Simulation summary

Q: What does PBEsol give for U$_{4}$CoPt$_{3}$Sn$_{2}$ (Amm2)?
A: The theoretical density is 15.04 g/cm³, the avg. NN distance r$_{NN}$ is 2.775 angstrom, the cell length a is 3.549 angstrom, the b lattice parameter is 10.70 angstrom, the lattice parameter c is 10.65 angstrom and the average bond length from Co to its 9 closest atoms is 2.793 angstrom.

Task: estimate the PBEsol result for Hf$_{6}$Zn$_{4}$InPb (I4/mmm).
Answer: theoretical density 12.19 g/cm³, avg. NN distance r$_{NN}$ 2.864 angstrom, cell length a 4.321 angstrom, lattice parameter c 24.13 angstrom, average bond length from In to its 12 closest atoms 3.146 angstrom and average bond length from Pb to its 12 closest atoms 3.146 angstrom

Task: estimate the r²SCAN result for Mg$_{2}$CdHgTe$_{2}$Se$_{2}$ (P1).
Answer: theoretical density 5.201 g/cm³, avg. NN distance r$_{NN}$ 2.658 angstrom, cell length a 6.266 angstrom, b lattice parameter 6.272 angstrom, lattice parameter c 7.687 angstrom and average bond length from Te to its 4 closest atoms 2.807 angstrom

Q: What does r²SCAN give for Fe$_{2}$Pd$_{12}$ZnHg (I4/mmm)?
A: The theoretical density is 11.50 g/cm³, the avg. NN distance r$_{NN}$ is 2.714 angstrom, the cell length a is 5.555 angstrom, the lattice parameter c is 15.49 angstrom, the average bond length from Zn to its 12 closest atoms is 2.788 angstrom and the average bond length from Hg to its 12 closest atoms is 2.814 angstrom.

Task: estimate the r²SCAN result for CoRuCu$_{10}$ (Cm).
Answer: theoretical density 9.397 g/cm³, avg. NN distance r$_{NN}$ 2.502 angstrom, cell length a 5.019 angstrom, b lattice parameter 8.392 angstrom, lattice parameter c 6.757 angstrom and conventional unit-cell parameter β 98.97 degrees

Experiment gives SrHfO3 (perovskite) a density of 7.74 g/cm³ (from unit-cell volume).
Q: What does PBEsol give for SrHfO$_{3}$ (strontium hafnate) (P4/mbm)?
A: The theoretical density is 7.738 g/cm³, the cell length a is 5.714 angstrom, the lattice parameter c is 4.129 angstrom and the average bond length from Hf to its 6 closest atoms is 2.064 angstrom.

Q: What does r²SCAN give for Ba$_{4}$CuAu$_{2}$ (C2/m)?
A: The theoretical density is 6.026 g/cm³, the avg. NN distance r$_{NN}$ is 2.985 angstrom, the cell length a is 15.47 angstrom, the b lattice parameter is 4.987 angstrom, the lattice parameter c is 8.413 angstrom and the conventional unit-cell parameter β is 121.3 degrees.

Q: What does PBEsol give for Al7InB2N4As6 (Pm)?
A: The theoretical density is 4.419 g/cm³, the avg. NN distance r$_{NN}$ is 2.043 angstrom, the cell length a is 5.724 angstrom, the b lattice parameter is 3.259 angstrom, the lattice parameter c is 16.75 angstrom and the conventional unit-cell parameter β is 92.12 degrees.

Q: What does PBEsol give for Hf4Ag3PdCu4 (I4mm)?
A: The theoretical density is 11.99 g/cm³, the avg. NN distance r$_{NN}$ is 2.732 angstrom, the cell length a is 4.762 angstrom, the lattice parameter c is 17.07 angstrom, the average bond length from Pd to its 10 closest atoms is 2.788 angstrom and the average bond length from Ag to its 10 closest atoms is 2.811 angstrom.

Q: What does PBEsol give for Pd$_{4}$Fe$_{3}$Pt$_{5}$Co$_{4}$Ni$_{4}$ (I4mm)?
A: The theoretical density is 13.36 g/cm³, the avg. NN distance r$_{NN}$ is 2.568 angstrom, the cell length a is 3.714 angstrom, the lattice parameter c is 36.73 angstrom, the average bond length from Fe to its 8 closest atoms is 2.557 angstrom and the average bond length from Pt to its 8 closest atoms is 2.582 angstrom.

Task: estimate the HSE06 result for CdBe$_{2}$Se$_{2}$S (Cc).
Answer: theoretical density 4.608 g/cm³, avg. NN distance r$_{NN}$ 2.233 angstrom, cell length a 6.596 angstrom, b lattice parameter 11.43 angstrom, lattice parameter c 6.438 angstrom and conventional unit-cell parameter β 108.0 degrees

Task: estimate the r²SCAN result for Li$_{2}$SiGe$_{3}$As$_{6}$ (P1).
Answer: theoretical density 4.340 g/cm³, avg. NN distance r$_{NN}$ 2.387 angstrom, cell length a 6.911 angstrom, b lattice parameter 6.921 angstrom, lattice parameter c 7.010 angstrom and average bond length from Ge to its 4 closest atoms 2.450 angstrom